Simulation summary

- BaHI (space group P4/nmm): r2SCAN+rVV10 and r2SCAN Froehlich coupling parameter of the electron polaron 2.00, polaronic binding energy of a conduction electron 71 meV, polaronic electron mass 0.70 mₑ, Fröhlich polaron coupling constant for holes 2.44, binding energy E_pol of a hole polaron 90 meV, hole-polaron mass m_pol 1.2 mₑ